PBEsol on HSE06 geometries run on HZO [Pc], nearest-neighbor W(Hf)–F(O) pair, polar orthorhombic phase, Hf and Zr in alternate (001) planes, charge +1, spin 1, on the O site with 2 Hf and 1 Zr at a mean 2.11 Å, about C1 symmetry, nucleus: Zr with 7 O at 2.03 to 2.29 Å, 3.38 Å from the atom with the most spin (remark: hardly checked against measurements for such a metal; the isotropic part is numerically unsure by about 3 MHz; the isotropic part lacks core polarization) finished: ⁹¹Zr isotropic hyperfine coupling constant = -8.97 MHz
DFT-r2SCAN run on amorphous InGaZnO4 of low density (5.53 g/cm³), Zn atom (bonded to 4 O; 3.58 Å from the defect) at two interstitial H from a split H2 (charge 0; as one H on metal and a hydroxyl; the metals nearest to either H are Zn at 1.7 Å, Zn at 1.7 Å, Zn at 2.3 Å, Ga at 2.4 Å and Ga at 2.6 Å) (remark: such values missed their lab check; a learned potential made the glass) finished: ⁶⁷Zn quadrupole coupling C_Q (eQV_zz/h) = -27.9 MHz, EFG tensor asymmetry = 0.86